GaCuMg (space group P-62m, #189) by r2SCAN meta-GGA => calculated energy band gap 0.00 eV
RhSr2H5 (space group I4mm, #107) by HSE06 hybrid DFT => calculated energy band gap 1.12 eV
La2Au4ZnGe3 (space group P-4m2) by HSE06 hybrid DFT => calculated energy band gap 0.00 eV
C4H10O (space group P1, #1) by HSE06 hybrid DFT => calculated energy band gap 7.68 eV